DFT results

- Zr2TiPd4Sb4 (space group I-42m): PET-MAD-S 1.6 (machine-learned potential) elastic stiffness constant C44 43.42 GPa, highest Γ-point phonon frequency of the simulation cell 222.0 cm-1, mixing energy relative to Zr3Pd4Sb4 and Ti3Pd4Sb4 in the I-42m structure 3.664 meV per atom, Poisson's ratio ν_H in the Hill approximation 0.340, v_L (polycrystal) 4.455 km/s, transverse sound velocity v_t of the polycrystalline aggregate 2.193 km/s
- LaPt3Sb (space group I4mm): PET-OMat-S (machine-learned potential) elastic stiffness constant C44 37.86 GPa, Poisson's ratio ν_H in the Hill approximation 0.371, v_L (polycrystal) 3.570 km/s, transverse sound velocity v_t of the polycrystalline aggregate 1.619 km/s, θ_D^el 195.9 K
- HfNZr (space group P3m1): PET-OMat-S (machine-learned potential) elastic stiffness constant C44 53.30 GPa, Poisson's ratio ν_H in the Hill approximation 0.286, v_L (polycrystal) 5.084 km/s, transverse sound velocity v_t of the polycrystalline aggregate 2.785 km/s, θ_D^el 367.0 K
- CrIr3 (space group Pm-3m): DFT-r2SCAN elastic stiffness constant C44 263.3 GPa, highest spin magnetic moment among all atomic sites 2.420 μB, Poisson's ratio ν_H in the Hill approximation 0.218, v_L (polycrystal) 5.650 km/s, transverse sound velocity v_t of the polycrystalline aggregate 3.394 km/s, θ_D^el 466.1 K
- AuMgP (space group P3m1): MACE-MPA-0 (machine-learned potential) elastic stiffness constant C44 9.50 GPa, Poisson's ratio ν_H in the Hill approximation 0.393
- MgPtCuIn (space group F-43m): DFT-PBEsol elastic stiffness constant C44 71.60 GPa, Poisson's ratio ν_H in the Hill approximation 0.389
- Fe3Co2Pt (space group P-3m1): SevenNet-l3i5 (machine-learned potential) elastic stiffness constant C44 7.21 GPa, Poisson's ratio ν_H in the Hill approximation 0.416, v_L (polycrystal) 5.110 km/s, transverse sound velocity v_t of the polycrystalline aggregate 1.941 km/s, θ_D^el 285.3 K
- Hg5S2Te3 (space group I-4m2): DFT-PBEsol elastic stiffness constant C44 16.18 GPa, Poisson's ratio ν_H in the Hill approximation 0.375, v_L (polycrystal) 2.877 km/s, transverse sound velocity v_t of the polycrystalline aggregate 1.285 km/s, θ_D^el 137.9 K
- Fe3NiN (space group Pm-3m): DFT-r2SCAN elastic stiffness constant C44 41.78 GPa, highest spin magnetic moment among all atomic sites 2.759 μB, Poisson's ratio ν_H in the Hill approximation 0.379, v_L (polycrystal) 6.106 km/s, transverse sound velocity v_t of the polycrystalline aggregate 2.696 km/s, θ_D^el 410.3 K
- ClH2La (space group R-3m): PET-OMat-S+D3(BJ) (machine-learned potential) elastic stiffness constant C44 11.27 GPa, Poisson's ratio ν_H in the Hill approximation 0.231
- Cd2LaMg4Y (space group P4/mmm): SevenNet-0 (machine-learned potential) elastic stiffness constant C44 16.06 GPa, highest Γ-point phonon frequency of the simulation cell 216.4 cm-1, mixing energy relative to LaYCd6 and LaYMg6 in the P4/mmm structure -11.78 meV per atom, Poisson's ratio ν_H in the Hill approximation 0.395, v_L (polycrystal) 3.606 km/s, transverse sound velocity v_t of the polycrystalline aggregate 1.500 km/s
- Co2CuRu (space group I-4m2): MACE-MPA-0 (machine-learned potential) elastic stiffness constant C44 125.5 GPa, Poisson's ratio ν_H in the Hill approximation 0.297, v_L (polycrystal) 5.663 km/s, transverse sound velocity v_t of the polycrystalline aggregate 3.042 km/s, θ_D^el 441.5 K